Calculated properties

the product complex of the gas-phase ligand exchange Ir(hfac)(CO)2 + AlH3 → IrH(CO)2 + AlH2(hfac), singlet; hfac: hexafluoroacetylacetonate by ωB97X-D3(BJ) → Ir-O distance (bond that the reaction breaks) 3.36 Å, Ir-O Mayer bond order (bond that the reaction breaks) 0.00, Al-H distance (bond that the reaction breaks) 2.11 Å, Al-H Mayer bond order (bond that the reaction breaks) 0.24, Ir-H distance (bond that the reaction forms) 1.66 Å, Ir-H Mayer bond order (bond that the reaction forms) 0.65
zinc monoxide, N incorporated on the O sublattice, charge 0, spin 1/2, about Cs symmetry, nucleus: O with 4 Zn at 1.96 to 1.98 Å, 3.27 Å from the atom with the most spin, mean of 2 alike by HSE (remark: its structure isn't quite that of the measured centre) → principal ¹⁷O hyperfine value (smallest in size) -1.18 MHz, principal ¹⁷O hyperfine value (middle in size) 2.17 MHz, principal ¹⁷O hyperfine value (largest in size) 2.41 MHz, core-polarization part of the isotropic ¹⁷O hyperfine coupling 0.64 MHz
W(110) (clean surface), reaction MoF6 → MoF5* + F* at a full inhibitor layer of acetic acid (bound by AcOH → C2H3O2* + ½ H2; 7.4 per nm²), less one molecule per cell,, 1.48 nm² cell, gas at 10 Pa by transition-state theory on r2SCAN+rVV10 (remark: not checked against measurements; a product has no bond to the surface, and might desorb; each molecule is taken to wait as the bound ion; the adsorbed precursor is ionized, so this holds only at about one per cell; the product can fall back, so it assumes a further step that takes 1 s; with estimated vibrations) → log10 of the net rate per site in s⁻¹, ignoring competing reactions (250 °C) 1.7, log10 of the net rate per site in s⁻¹, ignoring competing reactions (400 °C) 1.4, log10 of the net rate per site in s⁻¹, ignoring competing reactions (550 °C) 0.6
Sc-doped antipolar orthorhombic Pbca Hf0.5Zr0.5O2 with 6.25% Sc on the cation sites and 1.56% charge-compensating O vacancies on the O sites, clamped to the polar phase's (001) plane at +1% biaxial strain, in its own lowest orientation, one quasi-random Hf15Zr15Sc2O63 cell by r2SCAN+rVV10 → mean Bader charge of Sc 2.12 e, mean Bader charge of Hf 2.73 e, mean Bader charge of Zr 2.69 e, mean Bader charge of O -1.36 e
β-Si3N4(0001) functionalized with NH2 at 6.0/nm² and NH at 6.0/nm², band of the skeletal bend at C bonded to three C and Hf (mixed with the skeletal bend at CH bonded to two C and Hf; the lower in wavenumber of 2 such; 4 modes per cell) at the reacting site after the step N-H* + Hf(MeCp)2Me(OMe) → N-Hf(MeCp)2(OMe)* + CH4, 1.5 nm² cell by GGA-PBEsol (remark: such values missed their lab check in r2SCAN+rVV10; the product may have lower forms; less sure, as it couples to atoms that were held) → harmonic wavenumber (intensity-weighted mean) 332 cm-1
Si-N bond breaking by H2O (aqueous, Si3N4 cluster model Si(OH)3-NHSiF3), 3 further explicit waters, in pure water, associative path by PBE0-D3(BJ)/SMD//B3LYP-D4 (remark: this method missed its lab check; in ωB97M-V/SMD it lies below a neighboring minimum, so is no barrier from that side) → Gibbs energy of the first transition state relative to the separated reactants (Si-O forms and 2 H transfers, 25 °C) 75.2 kJ/mol
gas-phase dissociative ionization e⁻ + PdCp(OH) → PdCp + OH⁺ + 2 e⁻ by PBE0-D3(BJ)//ωB97X-D3(BJ) (remark: not checked against measurements; a ground state's spin is unsure; a structure keeps a stray imaginary mode) → thermochemical threshold energy at 0 K 15.66 eV
4H-SiC [P63mc], interstitial Si, net spin 0 μB at charge +4 and 1 μB at charge +3, in a metastable form at charge +3 by r²SCAN (remark: one charge is never the lowest (negative U); an unsure charge correction; such values missed their lab check) → relaxation energy (charge +4, from the geometry of charge +3) 0.32 eV, Huang Rhys factor (charge +4, from the geometry of charge +3) 4.2, effective phonon energy (charge +4, along the +4/+3 configuration coordinate) 67 meV, effective phonon energy (charge +3, along the +4/+3 configuration coordinate) 56 meV, emission width at 0 K (hole capture at charge +3) 0.41 eV
wz-AlN containing Mg and Hf at overall cation-site fractions of 12.5% and 12.5%, with the dopants filling consecutive (0001) cation layers in turn, stress-free, Al36Mg6Hf6N48 cell by r2SCAN+rVV10 (remark: not checked against measurements) → lattice constant a 3.176 Å, lattice constant c 5.124 Å
α-cristobalite SiO2(101) with 4.9 single silanols per nm², reaction O-H* + AlMe3 → O-AlMe2* + CH4 (first ligand exchange), 1.63 nm² cell by r2SCAN+rVV10 (remark: this method missed its lab check on barriers) → activation barrier (from the adsorbed state) 0.49 eV, transition-state energy (relative to the separated reactants) -0.62 eV, reverse barrier (from the adsorbed products) 2.01 eV
beta-gallium sesquioxide [C2/m, No. 12], H interstitial defect neighboring C incorporated on the O sublattice, charge +1, at a 3-fold site of O, C1 symmetry, local vibrational mode: the 3rd highest of 4, a bend or wag of H across its bond to O by RPBE at r2SCAN's lattice → harmonic wavenumber (80-site cell, one k-point) 1308 cm-1
Si [Fd-3m], ordered alloy with C on 1 of 8 Si sites, neutral Si7C cell of symmetry P-43m, in tension along [111], other stresses relaxed by r²SCAN → transverse strain (perpendicular to the load and to [1-10], at 12.5% tensile strain) -1.5 %, transverse strain (perpendicular to the load and to [1-10], at 13.1% tensile strain) -1.5 %, transverse strain (perpendicular to the load and to [1-10], at 13.8% tensile strain) -1.5 %, transverse strain (perpendicular to the load and to [1-10], at 15% tensile strain) -1.4 %
antipolar Pbca HfO2 (100) slab in vacuum (7 cation layers), indexed on a 10.0 × 5.2 × 5.0 Å cell, bare by r2SCAN+rVV10 (remark: not checked against measurements; the k-mesh can miss a band edge) → electron affinity (from the bulk band edge, face with the higher vacuum level) 3.02 eV, electron affinity (from the bulk band edge, face with the lower vacuum level) 2.81 eV
a-InZnO (In:Zn = 2:1), In atom (bonded to 5 O; 2.68 Å from the defect) at an O vacancy (charge +2; the missing O was bonded to 3 In and 1 Zn; nearest metals Zn at 1.9 Å, In at 2.3 Å, In at 2.6 Å, In at 2.7 Å and In at 3.2 Å) by LAK on r2SCAN geometries (remark: such values missed their lab check, which had only other elements; a learned potential made the glass) → quadrupole coupling C_Q of ¹¹⁵In 265 MHz
amorphous-phase InGaZnO4 with a clean, unfunctionalized surface, etch step CF3I(g) → CF3 (on 1 O) + I (on 2 Zn) (CF3I breaking its C-I bond), 1.16 nm² cell by HSE06-D3(BJ)//r2SCAN+rVV10 (remark: not checked against measurements; one patch of a glass that a learned potential made) → adsorption energy before reaction (negative if bound) -1.02 eV, reaction energy (from the separated reactants to the product) -3.16 eV
PdSr2 [Pnma, No. 62], r2SCAN structure, axes b < a < c by r2SCAN with spin–orbit coupling → ballistic conductance per area (across the (111) plane) 0.170 ×10¹⁵ S/m²
bare CoSi2(111), ending in a Si-Co-Si trilayer, C atom (in CH3Zn; bonded to 3 H and Zn) of reacted ZnMe2 (split into CH3Zn (on Co) and CH3 (on Si)), coverage 0.91 per nm² by r2SCAN ΔSCF on r2SCAN+rVV10 geometries (remark: not checked against measurements; other products may be lower) → core-level C 1s binding-energy shift (relative to C bonded to 3 H and Zn in gaseous ZnMe2, after adding the adsorbate-free surface's work function) -1.39 eV, initial-state part of the C 1s shift (relative to C bonded to 3 H and Zn in gaseous ZnMe2, after adding the adsorbate-free surface's work function) 0.51 eV, final-state (screening) part of the C 1s shift (relative to C bonded to 3 H and Zn in gaseous ZnMe2, after adding the adsorbate-free surface's work function) -1.90 eV
Ge(001)-2x1 with a chemisorbed H layer, band of the Ge-H stretch of GeH bonded to two Ge (one mode per cell) at the reacting site after the step H* + H* → H2(g) (with both atoms from the first of two neighbouring top atoms that aren't dimerised (GeH-H and GeH-H); each site atom also has an outer H), 2.6 nm² cell by r2SCAN+rVV10 (remark: the product may have lower forms) → harmonic wavenumber 2061 cm-1, anharmonic wavenumber (Morse estimate) 1981 cm-1, harmonic wavenumber with D in place of H 1467 cm-1
cubic strontium titanium trioxide [Pm-3m, No. 221], Mo incorporated on the Ti sublattice, with the pure elements as reservoirs by rev-vdW-DF2 with HSE06 band edges (remark: not checked against measurements) → formation energy with Fermi level in mid gap 1.95 eV, most stable charge with Fermi level in mid gap 2 e
amorphous In-Ga-Zn-O (In:Ga:Zn = 1:1:2), O atom (bonded to 1 In and 3 Zn at 1.97 to 2.11 Å), defect-free, quenched sample 3 by HSE06 on r2SCAN geometries (remark: such values missed their lab check; a learned potential made the glass) → quadrupole coupling C_Q of ¹⁷O 3.31 MHz
reaction AlH3(N(CH3)3)* → AlH3* + N(CH3)3* on Al/Ni-terminated NiAl(110) precovered with 2.4 acac per nm², 1.64 nm² cell, acac: acetylacetonate by r2SCAN+rVV10//rev-vdW-DF2 (remark: the same calculation in rev-vdW-DF2 missed its lab check on clean surfaces' barriers; the clean surface's cell may differ in width; the clean surface's value is doubtful) → energy of the transition state less that on the clean surface, both relative to the gas -0.14 eV
Al-terminated θ-CuAl2(001) surface with one C adatom per supercell, 144 Å² surface cell by r2SCAN + Boltzmann transport (remark: this method missed its lab check on pure metals) → diffuseness 1 - p of electron scattering (share of drift momentum lost, 0 if specular) 0.500, added resistivity times thickness per surface of a thick film 9.96 μΩ cm nm, diffuse-scattering cross-section per defect 46.1 Å², rise in resistivity times thickness over the clean surface's, scaled to one defect per nm² 9.18 μΩ cm nm
reaction Ti(CH3CH(CH3)O)4(NH3)* → Ti(CH3CH(CH3)O)4(NH2)* + H* on N/Ti-terminated TiN(100) by r2SCAN+rVV10//rev-vdW-DF2 (remark: this method puts whole depositions too far uphill) → reaction energy (each species adsorbed separately) -0.18 eV
wurtzite-type ZnO with calcium substituted on 8.33% of the cation sites, (0001) film at -3% biaxial strain, one quasi-random Zn44Ca4O48 cell, single domain by r2SCAN+rVV10 → clamped-ion piezoelectric constant e33 -0.71 C/m², internal-strain part of the piezoelectric constant e33 1.73 C/m², clamped-ion elastic constant C33 338 GPa